{"compound": "(110)-oriented Mo with a (2×1) superstructure of O in threefold hollows (one O per two surface Mo atoms)", "system": "MoF6 adsorbed, 1.12 nm² cell", "method": "r²SCAN+rVV10", "remark": "includes a rearrangement of the surface", "change in the cell's dipole moment on adsorption (positive if its positive end points outward) [e Å]": -0.54, "change in work function on adsorption [eV]": 0.87, "zero-point correction to the adsorption energy [eV]": -0.02, "harmonic entropy of adsorption (250 °C, 1 bar) [J/(mol K)]": -156}